Simulation summary

formula, system, theory, remark, result
clean TiN(100), "MoCl5 adsorbed on a full inhibitor layer of isopropanol (bound by iPrOH → C3H7O* + ½ H2; 5.0 per nm²), lateral cell area: 1.78 nm²", transition-state theory on rev-vdW-DF2//r²SCAN+rVV10, "not checked against measurements; each molecule is taken to wait as the bound ion; the adsorbed precursor is ionized, so this holds only at about one per cell; with estimated vibrations", Arrhenius activation energy of molecular desorption at 400 °C 1.53 eV; decadic logarithm of the molecular desorption rate constant in s⁻¹ at 250 °C 2.1; decadic logarithm of the molecular desorption rate constant in s⁻¹ at 400 °C 5.4; decadic logarithm of the molecular desorption rate constant in s⁻¹ at 550 °C 7.5
OH-terminated a-HfO₂ (6.7 groups/nm²) following O–H* + Mo[NC(CH3)3]2[N(CH3)2]2(g) → O–Mo[NC(CH3)3]2[N(CH3)2]* + HN(CH3)2(g), "H2 adsorbed, lateral cell area: 2.39 nm²", transition-state theory on HSE06-D3(BJ)//r²SCAN+rVV10, not checked against measurements; one patch of a glass that a learned potential made; the reference surface relaxed to a lower form, Arrhenius activation energy of molecular desorption at 250 °C 0.01 eV; decadic logarithm of the molecular desorption rate constant in s⁻¹ at 150 °C 12.6; decadic logarithm of the molecular desorption rate constant in s⁻¹ at 250 °C 12.6; decadic logarithm of the molecular desorption rate constant in s⁻¹ at 350 °C 12.6; decadic logarithm of the molecular desorption rate constant in s⁻¹ at 450 °C 12.6
"disordered RuO2 layer on Ru(0001), with 3.8 OH per nm² (a model of ruthenium's native oxide)", "tetrakis(dimethylamido)hafnium adsorbed on a full inhibitor layer of pyridine (bound by pyridine → pyridine*; 1.9 per nm²), 1.57 nm² cell", transition-state theory on rev-vdW-DF2//r²SCAN+rVV10, not checked against measurements; its electronic state is in doubt; one patch of a glass that a learned potential made; the reference layer relaxed to a lower form; with estimated vibrations, Arrhenius activation energy of molecular desorption at 250 °C 1.12 eV; decadic logarithm of the molecular desorption rate constant in s⁻¹ at 150 °C 8.8; decadic logarithm of the molecular desorption rate constant in s⁻¹ at 250 °C 11.4; decadic logarithm of the molecular desorption rate constant in s⁻¹ at 350 °C 13.1
clean W(110) surface, "tetrakis(dimethylamido)hafnium adsorbed on a full inhibitor layer of (dimethylamino)dimethyl(3,3,3-trifluoropropyl)silane (bound by SiMe2(C2H4CF3)(NMe2) → SiC6H13NF3* + CH3*; 1.3 per nm²), less one molecule per cell,, lateral cell area: 1.48 nm²", transition-state theory on r²SCAN+rVV10, not checked against measurements; with estimated vibrations, "Arrhenius activation energy of molecular desorption at 250 °C 3.02 eV; lg(A/s⁻¹) for desorption of the undissociated molecule, T = 250 °C 23.7; decadic logarithm of the molecular desorption rate constant in s⁻¹ at 150 °C -12.3; decadic logarithm of the molecular desorption rate constant in s⁻¹ at 250 °C -5.4; decadic logarithm of the molecular desorption rate constant in s⁻¹ at 350 °C -0.7"
"amorphous SiO2 with 4.1 OH per nm², carrying the product of O-H* + Ru(cymene)(chd) → O-Ru(cymene)(chd·H)*", "H2 adsorbed, 1.45 nm² cell", transition-state theory on ωB97M-V//r²SCAN+rVV10, not checked against measurements; one patch of a glass that a learned potential made; the precursor's own reaction is doubtful; the slab has a lower form, Arrhenius activation energy of molecular desorption at 250 °C 0.09 eV; decadic logarithm of the molecular desorption rate constant in s⁻¹ at 150 °C 10.9; decadic logarithm of the molecular desorption rate constant in s⁻¹ at 250 °C 11.2; decadic logarithm of the molecular desorption rate constant in s⁻¹ at 350 °C 11.3; decadic logarithm of the molecular desorption rate constant in s⁻¹ at 450 °C 11.4
Ru(0001) at full monolayer H* coverage on fcc sites, "bis(cyclopentadienyl)ruthenium adsorbed, lateral cell area: 1.01 nm²", transition-state theory on optB88-vdW//r²SCAN+rVV10, not checked against measurements; another reaction may be faster, Arrhenius activation energy of molecular desorption at 250 °C 0.56 eV; decadic logarithm of the molecular desorption rate constant in s⁻¹ at 150 °C 9.3; decadic logarithm of the molecular desorption rate constant in s⁻¹ at 250 °C 10.6; decadic logarithm of the molecular desorption rate constant in s⁻¹ at 350 °C 11.4; decadic logarithm of the molecular desorption rate constant in s⁻¹ at 450 °C 12.0
"AlN(0001), with NH2 on three in four of the top Al atoms and NH3 on the rest, carrying the product of N-H* + MoO2(acac)2 → N-MoO(OH)(acac)2*", "H2 adsorbed, lateral cell area: 1.00 nm²", transition-state theory on optB88-vdW//r²SCAN+rVV10, not checked against measurements; the polar slab has an unscreened field; the precursor's own reaction is doubtful; the reference surface relaxed to a lower form, Arrhenius activation energy of molecular desorption at 250 °C 0.08 eV; decadic logarithm of the molecular desorption rate constant in s⁻¹ at 150 °C 12.3; decadic logarithm of the molecular desorption rate constant in s⁻¹ at 250 °C 12.5; decadic logarithm of the molecular desorption rate constant in s⁻¹ at 350 °C 12.7; decadic logarithm of the molecular desorption rate constant in s⁻¹ at 450 °C 12.7
"distorted cubic TaN(100), bare", "MoO2Cl2 adsorbed on a full inhibitor layer of aniline (bound by aniline → C6H6N* + ½ H2; 3.9 per nm²), lateral cell area: 1.54 nm²", transition-state theory on rev-vdW-DF2//r²SCAN+rVV10, "not checked against measurements; its electronic state is in doubt; the adsorbed precursor is ionized, so this holds only at about one per cell; the ideal slab's distortion is peculiar to this cell; with estimated vibrations", Arrhenius activation energy of molecular desorption at 400 °C 0.98 eV; decadic logarithm of the molecular desorption rate constant in s⁻¹ at 250 °C 6.9; decadic logarithm of the molecular desorption rate constant in s⁻¹ at 400 °C 9.1; decadic logarithm of the molecular desorption rate constant in s⁻¹ at 550 °C 10.4
"Mo(110), with half a layer of O in threefold hollows (2×1)", "MoCl5 adsorbed on a full inhibitor layer of (dimethylamino)trimethylsilane (bound by SiMe3(NMe2) → SiC3H9* + C2H6N*; 1.1 per nm²), 1.82 nm² cell", transition-state theory on r²SCAN+rVV10, not checked against measurements; with estimated vibrations, "Arrhenius activation energy of molecular desorption at 400 °C 2.89 eV; lg(A/s⁻¹) for desorption of the undissociated molecule, T = 400 °C 17.7; decadic logarithm of the molecular desorption rate constant in s⁻¹ at 250 °C -10.2; decadic logarithm of the molecular desorption rate constant in s⁻¹ at 400 °C -4.0; decadic logarithm of the molecular desorption rate constant in s⁻¹ at 550 °C 0.0"
amorphous Ta₂O₅ with 4.7 OH per nm² after the reaction O-H* + Mo(PhEt)2 → O-Mo(PhEt)(PhEt·H)*, "H2 adsorbed, lateral cell area: 1.27 nm²", transition-state theory on r²SCAN+rVV10, not checked against measurements; includes a rearrangement of the surface; one patch of a glass that a learned potential made; the precursor's own reaction is doubtful; the slab has a lower form, "Arrhenius activation energy of molecular desorption at 250 °C 0.10 eV; lg(A/s⁻¹) for desorption of the undissociated molecule, T = 250 °C 13.0; decadic logarithm of the molecular desorption rate constant in s⁻¹ at 150 °C 11.8; decadic logarithm of the molecular desorption rate constant in s⁻¹ at 250 °C 12.0; decadic logarithm of the molecular desorption rate constant in s⁻¹ at 350 °C 12.2; decadic logarithm of the molecular desorption rate constant in s⁻¹ at 450 °C 12.2"
bare Pt(111), "MoO2Cl2 adsorbed on a full inhibitor layer of butylphosphonic acid (bound by BuPO3H2 → PC4H10O3* + ½ H2; 4.8 per nm²), less one molecule per cell,, 1.67 nm² cell", transition-state theory on optB88-vdW//r²SCAN+rVV10, not checked against measurements; the reference layer relaxed to a lower form; with estimated vibrations, Arrhenius activation energy of molecular desorption at 400 °C 1.76 eV; decadic logarithm of the molecular desorption rate constant in s⁻¹ at 250 °C 0.4; decadic logarithm of the molecular desorption rate constant in s⁻¹ at 400 °C 4.2; decadic logarithm of the molecular desorption rate constant in s⁻¹ at 550 °C 6.6
clean Ir(111) surface, "MoO2Cl2 adsorbed on a full inhibitor layer of aniline (bound by aniline → aniline*; 1.3 per nm²), less one molecule per cell,, lateral cell area: 1.59 nm²", transition-state theory on r²SCAN+rVV10, not checked against measurements; a better pose may have been missed; with estimated vibrations, "Arrhenius activation energy of molecular desorption at 400 °C 2.58 eV; lg(A/s⁻¹) for desorption of the undissociated molecule, T = 400 °C 17.9; decadic logarithm of the molecular desorption rate constant in s⁻¹ at 250 °C -7.0; decadic logarithm of the molecular desorption rate constant in s⁻¹ at 400 °C -1.4; decadic logarithm of the molecular desorption rate constant in s⁻¹ at 550 °C 2.1"